compound; space group; system; method; remark; result; measured
InAu2Ca; I4/mmm, No. 139; -; r2SCAN; -; volume 21.3 Å³/atom; -
NiVZrSi3; Amm2, No. 38; -; MACE-MPA-0 (machine-learned potential); -; "shear modulus (Hill average) 64.33 GPa; Young's modulus (Hill average) 166.1 GPa; Poisson's ratio (Hill average) 0.291; longitudinal speed of sound in a polycrystal 6.300 km/s; transverse speed of sound in a polycrystal 3.422 km/s; elastic Debye temperature 467.6 K"; -
Al5GaAs5Sb; P3m1, No. 156; -; HSE06; -; calculated band gap 0.95 eV; -
3C-SiC; F-43m, No. 216; -; r2SCAN; -; static dielectric constant 9.8; static permittivity 9.7 (3C, 298 K)
Ga2MgSe4; I-42m, No. 121; -; PET-MAD-S 1.6 (machine-learned potential); -; formation energy -0.92 eV/atom; -
ordered PbSnSe0.5STe0.5; Cm, No. 8; -; MACE-MPA-0 (machine-learned potential); -; formation energy -0.44 eV/atom; -
Mo2LaCsO8; P-3m1, No. 164; -; BEEF-vdW; -; "shear modulus (Hill average) 10.22 GPa; Young's modulus (Hill average) 25.23 GPa; elastic constant C11 43.88 GPa; elastic constant C12 21.75 GPa; elastic constant C13 6.98 GPa"; -
InRb2CsCl4; P2/m, No. 10; -; LDA; doubtful; hole mass (harmonic mean over directions) 1.592 m_e; -
GaInAlBAs4; Pm, No. 6; -; r2SCAN; -; mean distance from As to its nearest neighbour 2.225 Å; -
SnIrNiTi; I-4m2, No. 119; -; HSE06; -; largest spin moment on one atom 0.804 μB; -
PbGe3; R3m, No. 160; -; PBEsol; -; lowest optical phonon at the zone centre (negative if imaginary) 26.46 cm⁻¹; -
LiPd7; Fm-3m, No. 225; -; PET-MAD-S 1.6 (machine-learned potential); -; volume 14.7 Å³/atom; -
PtTa5; Cmmm, No. 65; -; PBEsol; -; volume 17.1 Å³/atom; -
Rh5Zr; P2/m, No. 10; -; LDA; -; density of states within about 0.4 eV of the Fermi level 1.124 states/eV per atom; -
yavapaiite-type SrGeP2O8; C2/m, No. 12; uniaxial strain ε = +1% along [010]; r²SCAN+D3(BJ)-ATM; -; "mean electronic relative permittivity 2.810; long-wavelength refractive index (mean over directions) 1.676"; -
MgYAlSn2; P3m1; -; PBEsol; -; "elastic constant C33 89.52 GPa; elastic constant C44 32.08 GPa; Poisson's ratio (Hill average) 0.283; longitudinal speed of sound in a polycrystal 4.415 km/s; transverse speed of sound in a polycrystal 2.427 km/s; elastic Debye temperature 273.6 K"; -